Simulation summary

[a mean-field microkinetic model on RPBE//rev-vdW-DF2 (worse than guessing on published processes)] thermal ALD of MoSi2 on Mo/Si-terminated tetragonal MoSi2(110) from MoF5, then SiCl4, then H2, doses: 10 Pa for 2 s then 100 Pa for 10 s then 100 Pa for 10 s, with 5 s purges (remark: this model missed its lab check; growth from the precursor alone may be false; no growth of MoSi2; that may be false, as this functional puts deposition too far uphill): net Mo GPC at 100 °C = 0.00 atoms/nm², net Si GPC at 100 °C = 0.00 atoms/nm², net Mo GPC at 200 °C = 0.00 atoms/nm², net Si GPC at 200 °C = 0.00 atoms/nm², net Mo GPC at 300 °C = -0.017 atoms/nm², net Si GPC at 300 °C = -0.034 atoms/nm²
[a mean-field microkinetic model on r2SCAN+rVV10//rev-vdW-DF2 (worse than guessing on published processes)] thermal ALD Mo2N from MoCl4 + NH3 (in that order) on Mo/N-terminated β-Mo2N(001), doses: 10 Pa for 2 s then 100 Pa for 10 s, with 5 s purges (remark: this model missed its lab check; the model lacks some of a nitride's states, so a lack of growth may be false; saturation is unsure, as dense layers rebuild the surface; no growth of Mo2N; that may be false, as this functional puts deposition too far uphill): net Mo GPC at 100 °C = 0.00 atoms/nm², net N GPC at 100 °C = 0.00 atoms/nm², net Mo GPC at 200 °C = 0.00 atoms/nm², net N GPC at 200 °C = 0.00 atoms/nm², net Mo GPC at 300 °C = 0.00 atoms/nm², net N GPC at 300 °C = 0.00 atoms/nm²
[a mean-field microkinetic model on optB88-vdW//rev-vdW-DF2 (worse than guessing on published processes)] thermal ALD of Mo on Mo(111) from MoO2I2, then CH3OH, doses: 10 Pa for 2 s then 100 Pa for 10 s, with 5 s purges (remark: this model missed its lab check; a real surface may go on oxidising; self-limited growth; the precursor alone deposits more if its residues can form a compound): net Mo GPC at 300 °C = 2.2 atoms/nm², net Mo GPC at 400 °C = 3.5 atoms/nm²
[a mean-field microkinetic model on RPBE//rev-vdW-DF2 (worse than guessing on published processes)] thermal ALD of Mo5Si3 on Si-terminated Mo5Si3(110) from MoO2Cl2, then Si3H8, doses: 10 Pa for 2 s then 100 Pa for 10 s, with 5 s purges (remark: this model missed its lab check; some by-products' volatility is assumed; saturation is unsure, as dense layers rebuild the surface; no growth of Mo5Si3, with solid SiO2 favoured; that may be false, as this functional puts deposition too far uphill): net Mo GPC at 400 °C = 0.011 atoms/nm², net Si GPC at 400 °C = 0.023 atoms/nm²